Computed values

## rhombohedral InBP2 (11-20) surface (space group R3m), film thickness 5.4 Å
r2SCAN results
⟨dNN⟩: 2.147 Å
extent of the slab's atomic coordinates along the surface normal: 4.866 Å
minimum atomic pair distance r_min: 1.798 Å

## tetragonal Y3Pd12Ag (space group P4/mmm), neutral Y monovacancy (V_Y) (site 2 of 2), 32-atom simulation cell, with respect to the elemental phases
MS-B86bl results
remark: doubtful: it includes the strain energy of another functional's geometry
defect formation enthalpy ΔHf: 5.3 eV

## tetragonal Mg5La4Y (101) surface (space group P4/mmm), film thickness 11.4 Å
r2SCAN results
⟨dNN⟩: 3.364 Å
extent of the slab's atomic coordinates along the surface normal: 10.42 Å
minimum atomic pair distance r_min: 3.249 Å

## Sr2PdO4 (space group Pbam)
HSE06 results
unit-cell edge length a: 6.078 Å
lattice constant b: 9.862 Å
c lattice constant: 3.281 Å
density: 5.837 g/cc
⟨dNN⟩: 2.144 Å
minimum atomic pair distance r_min: 1.999 Å

## triclinic YAsS4 (space group P-1), isolated sheet, 1L nanosheet
HSE06+D3 results
theoretical E_gap: 2.9 eV

## Cu3Pd3Au6In4 (space group Fmmm)
PBEsol results
remark: doubtful: the cell and its end members may not have kept one structure
mixing energy relative to Pd3Au3In2 and Cu3Au3In2 in the Pmmm structure: 1.002 meV per atom

## monoclinic Ag4ZnIn2 (100) surface (space group C2/m), film thickness 17.4 Å
HSE06 results
remark: doubtful: it includes the strain energy of another functional's geometry
surface formation energy: 0.7 J/m^2

## tetragonal ordered InAs0.25Sb0.75 (space group I-42m), neutral In monovacancy (V_In), 32-atom simulation cell, with respect to the elemental phases
HSE06 results
remark: doubtful: it includes the strain energy of another functional's geometry
defect formation enthalpy ΔHf: 3.4 eV

## La2Pt4Al3Sn (space group P-4m2), Zn substituting for Al (4-fold site), 16.7% Zn
LDA results
density of states within about 0.4 eV of the Fermi energy: 0.585 states/eV per atom

## Mo2GaC MAX phase
PBEsol results
density of states within about 0.4 eV of the Fermi energy: 0.573 states/eV per atom

## Al2PBi (space group I-42d), Ge substituting for P, 1 in 8
MS0 results
remark: doubtful: it includes the strain energy of another functional's geometry
energy of substitution: 2.0 eV

## rhombohedral Hf2InN (space group R-3m), O substitutional on N (O_N), substitution level 1/7
HSE06 results
remark: doubtful: it includes the strain energy of another functional's geometry
energy of substitution: -0.5 eV

## trigonal AgTlGeF6 (space group P312), O substitutional on F (O_F), with 5.56% oxygen
HSE06 results
unit-cell edge length a: 5.858 Å
c lattice constant: 5.680 Å
average nearest-neighbor distance at the doped site: 1.818 Å
volumetric strain based on volume per atom: -1.369 %

## triclinic ordered Hf0.25Ti0.25Zr0.5Se0.5Te1.5 (space group P1)
rVV10 results
E_form: -0.9 eV atom⁻¹

## Ge3Si (space group Pmm2), (010) surface, 19.5 Å film, hydrogen-capped
vdW-DF3-opt2 results
theoretical minimum direct band gap: 0.182 eV

## orthorhombic Ag2Cu7Al3 (010) surface (space group Imm2), film thickness 5.5 Å
HISS results
electron work function: 4.3 eV

## monoclinic TaV5N10 (space group Cm)
PBEsol results
remark: doubtful: the cell and its end members may not have kept one structure
mixing energy relative to Ta3N5 and V3N5 in the Cmcm structure: 28.69 meV per atom

## orthorhombic VCoNi2Si5 (space group Imm2)
HISS results
remark: doubtful: the average over energy may be far from the value at the Fermi level itself, and can even change the other way
density of states within about 0.2 eV of the Fermi energy: 0.182 states/eV per atom

## TiMoC, (110) film, about 8 Å thick
MVS results
density of states within about 0.2 eV of the Fermi energy: 0.615 states/eV per atom

## rhombohedral ordered Hg0.25Zn0.75S0.75Te0.25 (space group R3m), neutral S monovacancy (V_S) (site 1 of 3), 32-site supercell
LDA results
total magnetization of the cell: 0.000 Bohr magnetons
largest on-site spin moment: 0.000 Bohr magnetons

## Zn7S4Se3 (space group R3), I substituting for Se, 1 in 6
r2SCAN results
unit-cell edge length a: 10.46 Å
c lattice constant: 9.638 Å
average nearest-neighbor distance at the 4-coordinate dopant site: 2.801 Å
volumetric strain based on volume per atom: 4.152 %

## monoclinic NbSi3C4 (space group Pm), neutral interstitial F (F_i), 32-site supercell
HISS results
density of states within about 0.4 eV of the Fermi energy: 0.083 states/eV per atom

## tetragonal Bi2O2Te (space group I4/mmm), N substitutional on Te (N_Te), substitution level 1/5
HSE06 results
remark: doubtful: it includes the strain energy of another functional's geometry
energy of substitution: 6.3 eV

## tetragonal ScPd5Te (space group P4/mmm), Br substitutional on Te (Br_Te), substitution level 1/4
MS-PBEl results
remark: doubtful: it includes the strain energy of another functional's geometry
energy of substitution: 2.2 eV